Compound & System & Theory & Remark & Theoretical mean in-gap impurity-band position ⟨E$_{IB}$⟩ − E$_{VBM}$ [eV] & Theoretical E$_{bottom}$(in-gap impurity band) − E$_V$ [eV] & Theoretical high-energy edge of the impurity band in the forbidden gap, measured from the top of the valence band [eV] & Fractional occupation of the impurity band in the band gap [%] & Degree of localisation on Ge of the impurity band in the gap [%] & Fraction of the in-gap impurity band localized on the nearest neighbors of Ge [%] \\
\hline
AlSb (F-43m) with Ge on 1.56% of the Al sites (2.7×10²⁰ cm⁻³) & periodic array of neutral dopants, at the undoped r2SCAN+rVV10 lattice, no spin-orbit coupling & DFT-r2SCAN & not checked against measurements & 1.14 & 0.84 & 1.23 & 51 & 20 & 49 \\